Computed values

Compound; Space group; System; Method; Remark; Result
rhombohedral Bi2Se3; R-3m; sheet, 3 layers; PBE+D3; -; ionization potential 5.56 eV
NiCu2; -; (010)-oriented film, about 11 Å thick, with Fe for the outermost Cu; DFT (PBEsol); -; "mean distance to the nearest neighbour 2.457 Å; height between the outermost atoms 8.830 Å; distance from a replaced site to the nearest atom of the rest of the film 2.436 Å"
MgSiO3; C2/m; (100) surface, 20.7 Å film; MACE-MPA-0 (machine-learned potential); -; surface energy 0.86 J/m²
SeS; C2; -; PBEsol+D3; doubtful: it relaxed to a cell whose proportions differ from the given one's by over 8%; "calculated widest gap near the Fermi level 0.506 eV; calculated gap between filled and empty levels 0.506 eV"
RuCoGeSi; P2_1; (100) surface, 9.2 Å film; DFT (PBEsol); -; "mean distance to the nearest neighbour 2.318 Å; distance between the film's outermost nuclei 8.254 Å; shortest distance between two atoms 2.263 Å"
Sc3Ta3Cd2; P-4m2; Nb_Ta (next to 4 Cd, 4 Sc and 4 Ta), 1 in 12; DFT (PBE); -; substitution energy -0.09 eV
ordered Ga0.2Al0.8P; I-4; (100) surface, 4.3 Å film; DFT (PBEsol); -; "mean distance to the nearest neighbour 2.302 Å; distance between the film's outermost nuclei 3.434 Å; shortest distance between two atoms 2.276 Å"
ordered GaSe0.5S0.5; P-3m1; two-dimensional structure, 4 layers; DFT (PBE); -; electron affinity 4.12 eV
hcp Ru; -; (10-10) surface, 9.3 Å film; DFT-LDA; -; surface energy 3.61 J/m²
CuPt-ordered Ga2AsSb; R3m; -; RPBE; -; density of states within about 0.4 eV of the Fermi level 0.040 states/eV per atom
alpha-cristobalite-like CO2; P4_12_12; -; HSE03; -; calculated smallest direct gap 8.772 eV
Na3Y3Se2S4; P-1; -; SevenNet-0 (machine-learned potential); -; volume 24.1 Å³ per atom